MgCd4Se2Te3 (space group Cm), neutral Cd vacancy (next to 4 Te), 30-atom cell, from the pure elements by r²SCAN+rVV10 (remark: doubtful: it includes the strain energy of another functional's geometry) -> E$_{form}$ 2.93 eV
C54 TiGe$_2$, (001) surface plane, 4.4 Å film by WC (remark: doubtful: it includes the strain energy of another functional's geometry) -> surface energy γ 1.54 J/m2
Sr$_2$CaSnTe$_4$ (space group P2/m, No. 10), Pb replacing Sn (Pb$_{Sn}$), 1 in 4 by r²SCAN+rVV10 -> substitutional energy -0.55 eV
Ag$_2$GeSSe$_2$ (space group Cmc2$_1$, No. 36), (010) surface plane, 3.6 Å film by r²SCAN+rVV10 -> valence band maximum below the vacuum level 5.45 eV
Sr$_2$OsH$_6$ (space group Fm-3m, No. 225), (110) surface plane, 10.7 Å film by r²SCAN+SOC -> valence band maximum below the vacuum level 3.61 eV
ScPdAuZn (space group F-43m, No. 216) by DFT (LDA) (remark: doubtful: it includes the strain energy of another functional's geometry) -> ΔE$_f$ -0.69 eV atom⁻¹
B2 CoGa, Na at the Co position, substituted fraction x = 1/16 by DFT-r2SCAN (remark: doubtful) -> lattice parameter a 2.876 angstrom, ⟨d⟩ from the doped site to its 8 NNs 2.585 angstrom
Y$_6$CoCu$_5$ (space group Immm, No. 71), (001) surface plane, 21.6 Å film by HSE12 -> average DOS within approximately ±0.2 eV of the Fermi level 0.536 states/eV per atom
La$_6$BiO$_{12}$ (space group R-3, No. 148) by DFT (LDA) -> average DOS within approximately ±0.4 eV of the Fermi level 0.796 states/eV per atom
Sb$_{12}$P$_2$Se$_{14}$Te$_7$ (space group R3, No. 146), far pair by MACE-MPA-0 (machine-learned potential) (remark: doubtful: it includes the strain energy of another functional's geometry) -> pair binding energy (negative = bound) 0.143 eV
Sc$_3$HfC$_2$Sb$_2$ (space group P3m1, No. 156), (11-20) surface plane, 8.4 Å film by DFT-HSE06 -> WF 3.60 eV
YAgS2 (space group C2), (100) surface, 16.6 Å film by DFT-r2SCAN -> surface energy γ 0.60 J/m2
FeCo$_4$Ge, film, in (100) orientation,, about 15 Å thick (on the ordered crystal's own axes) by HISS (remark: doubtful) -> WF 3.91 eV
kononovite (NaMgSO$_4$F), neutral Mg-on-S antisite (Mg$_{S}$), 32-atom cell by DFT-PBEsol -> net magnetic moment of the simulation cell (spin only) 2 μB, largest on-site spin moment 0.597 μB, median energy of optical transitions 9.051 eV
Hg6Cd2SeS3Te4 (space group Pm) by Stillinger-Weber (force field) -> bulk modulus 48 GPa
CuAl2-type Ta$_2$Ni (space group I4/mcm, No. 140) by DFT-HSE06 -> C$_{33}$ 421.5 GPa, C$_{44}$ 107.7 GPa, polycrystalline Poisson's ratio ν (Hill average) 0.317, longitudinal wave speed c$_L$ in a polycrystal 4.901 km/s, aggregate shear-wave velocity V$_S$ 2.536 km/s, Θ$_D$ (elastic) 339.4 K